GFN1-xTB (tight binding) run on GeC (P63/mmc, #194), -3.6% [0001] uniaxial strain (remark: doubtful: it relaxed to a cell whose proportions differ from the given one's by over 8%) finished: softest optical mode frequency at q = 0 (negative if unstable) = 21.52 cm-1
SevenNet-l3i5 (machine-learned potential) run on La2V2C3 (C2/m, #12) finished: softest optical mode frequency at q = 0 (negative if unstable) = 86.30 cm-1
PET-OMAD-S (machine-learned potential) run on Nb4Ga3 (P6/mmm, #191) finished: softest optical mode frequency at q = 0 (negative if unstable) = 101.5 cm-1
PET-OMAD-S (machine-learned potential) run on Sc4SeS3 (Cmmm) finished: softest optical mode frequency at q = 0 (negative if unstable) = 107.6 cm-1
SevenNet-0 (machine-learned potential) run on Hf2RuNiBi2 (I-42d, #122) finished: softest optical mode frequency at q = 0 (negative if unstable) = 53.70 cm-1
PET-OMat-S (machine-learned potential) run on Ni6In2SnSb (Pmm2, #25) finished: softest optical mode frequency at q = 0 (negative if unstable) = 62.64 cm-1
SevenNet-l3i5 (machine-learned potential) run on PbTaNO2 (P4/mmm) finished: softest optical mode frequency at q = 0 (negative if unstable) = -255.4 cm-1
PBEsol run on Al5As4Sb (I-4, #82) finished: softest optical mode frequency at q = 0 (negative if unstable) = 94.37 cm-1, mean clamped-ion dielectric constant = 10.21, directionally averaged long-wavelength refractive index = 3.195
rVV10 run on C6H4BCl3N2Te (C2/m, #12) finished: softest optical mode frequency at q = 0 (negative if unstable) = 53.77 cm-1
PET-MAD-S 1.6 (machine-learned potential) run on Ga4B3P7 (Imm2, #44) finished: softest optical mode frequency at q = 0 (negative if unstable) = 85.35 cm-1
MACE-MPA-0 (machine-learned potential) run on YFeGe (P4/nmm, #129) (remark: doubtful: it relaxed to a cell whose proportions differ from the given one's by over 8%) finished: softest optical mode frequency at q = 0 (negative if unstable) = 65.70 cm-1
PET-OMAD-S (machine-learned potential) run on BaSrCu2Si2 (P-6m2) finished: softest optical mode frequency at q = 0 (negative if unstable) = 17.98 cm-1
MACE-MPA-0 (machine-learned potential) run on Pt2AgIn4 (R-3m, #166) finished: softest optical mode frequency at q = 0 (negative if unstable) = 46.78 cm-1
r2SCAN run on MnGe3SSe3 (Cm, #8) (remark: not the ground state) finished: softest optical mode frequency at q = 0 (negative if unstable) = -58.67 cm-1
r2SCAN run on MnCo7 (P-6m2, #187) (remark: doubtful) finished: softest optical mode frequency at q = 0 (negative if unstable) = 60.25 cm-1
MACE-MPA-0 (machine-learned potential) run on hcp Cu finished: softest optical mode frequency at q = 0 (negative if unstable) = 105.1 cm-1